DFT results

DFT-r2SCAN predicts that an O atom (bonded to 3 Zn; to 4 Zn without the defect; 1.76 Å from the defect) at interstitial H (charge -1; as a hydroxyl; nearest metals Zn at 2.4 Å, Zn at 2.4 Å, Zn at 2.4 Å, Zn at 2.9 Å and Zn at 3.0 Å) in amorphous form of InGaZnO₄ (remark: such values missed their lab check; a learned potential made the glass; metals trap two of the electrons, and in HSE06 such forms are almost never as stable as charge +1; includes a lasting rearrangement of the glass) has an oxygen-17 quadrupolar coupling C_Q of 3.74 MHz and an asymmetry parameter η of the electric field gradient tensor of 0.87.
LAK on r²SCAN geometries predicts that an O atom (bonded to 3 Ga; 3.28 Å from the defect) at interstitial H (charge -1; as H on metal; nearest metals Zn at 1.8 Å, In at 1.9 Å, Zn at 2.8 Å, Ga at 3.0 Å and Zn at 3.2 Å) in amorphous In-Ga-Zn oxide (In:Ga:Zn = 1:2:1) (remark: such values missed their lab check; a learned potential made the glass; usually not the lowest form at this charge; includes a lasting rearrangement of the glass) has an oxygen-17 quadrupolar coupling C_Q of 4.88 MHz.
HSE06 on r²SCAN geometries predicts that an O atom (bonded to 1 In, 1 Ga and 1 Zn at 1.82 to 2.03 Å) in amorphous oxide with a metal composition of In:Ga:Zn = 1:3:2 (sample 1, generated by quenching, no defect introduced) (remark: such values missed their lab check; a learned potential made the glass) has an oxygen-17 quadrupolar coupling C_Q of 5.71 MHz.
HSE06 on r²SCAN geometries predicts that an O atom (bonded to 2 In and 2 Zn; 3.64 Å from the defect) at an O vacancy holding two H (charge +2; as one H on metal and a hydroxyl; the missing O was bonded to 3 In and 1 Zn; nearest metals Zn at 1.9 Å, In at 2.1 Å, In at 2.2 Å, In at 2.4 Å and In at 3.6 Å) in amorphous oxide with a metal composition of In:Ga:Zn = 4:1:1 (remark: such values missed their lab check; a learned potential made the glass) has an oxygen-17 quadrupolar coupling C_Q of 2.30 MHz.
LAK on r²SCAN geometries gives an O atom (bonded to 2 In and 1 Zn; 3.58 Å from the defect) at interstitial H (charge -1; as H on metal; nearest metals In at 1.8 Å, In at 1.9 Å, Zn at 2.9 Å, In at 3.0 Å and Zn at 3.4 Å) in In-Zn-O in the amorphous phase (In:Zn at. ratio 2:1) (remark: such values missed their lab check; a learned potential made the glass; usually not the lowest form at this charge) an oxygen-17 quadrupolar coupling C_Q of 4.80 MHz.
HSE06 on r²SCAN geometries gives an O atom (neighbours Zn at 1.94 Å (which has 3 O), Zn at 1.97 Å (4 O), Zn at 1.99 Å (4 O), Zn at 2.00 Å (4 O); 3.18 Å from the defect) at an O vacancy (charge 0; the missing O was bonded to 1 In, 1 Ga and 2 Zn; nearest metals Ga at 1.8 Å, Zn at 1.9 Å, Zn at 2.4 Å, In at 2.5 Å and In at 3.4 Å) in amorphous oxide with a metal composition of In:Ga:Zn = 3:1:2 (remark: such values missed their lab check; a learned potential made the glass) an oxygen-17 quadrupolar coupling C_Q of -1.38 MHz and an asymmetry parameter η of the electric field gradient tensor of 0.61.
LAK on r²SCAN geometries gives an O atom (bonded to 3 Ga; 2.46 Å from the defect) at interstitial H (charge -1; as H on metal; nearest metals Ga at 1.6 Å, Ga at 2.5 Å, Ga at 2.6 Å, Ga at 2.8 Å and Ga at 3.7 Å) in amorphous form of Ga₂O₃ (remark: such values missed their lab check; a learned potential made the glass; usually not the lowest form at this charge; includes a lasting rearrangement of the glass) an oxygen-17 quadrupolar coupling C_Q of 4.85 MHz.